Computed values

We ran HSE06 on r²SCAN geometries on an O atom (bonded to 2 In and 1 Ga; 3.73 Å from the defect) at interstitial H (charge +1; as a hydroxyl; nearest metals In at 2.6 Å, In at 2.7 Å, Zn at 2.8 Å, Zn at 3.0 Å and In at 3.1 Å) in amorphous InGaZnO4 of low density (5.53 g/cm³) (remark: such values missed their lab check; a learned potential made the glass) and found that its C_Q(¹⁷O) is 5.57 MHz.
When an O atom (bonded to 2 In and 2 Zn; 2.73 Å from the defect) at interstitial H (charge -1; as H on metal; nearest metals In at 1.9 Å, In at 1.9 Å, In at 3.1 Å, Zn at 3.1 Å and Zn at 3.2 Å) in amorphous indium-zinc oxide (1:2 In:Zn) is calculated with r2SCAN meta-GGA (remark: such values missed their lab check; a learned potential made the glass; usually not the lowest form at this charge; the sign means little, as η is near 1), the C_Q(¹⁷O) is -2.14 MHz and the quadrupolar asymmetry is 0.92.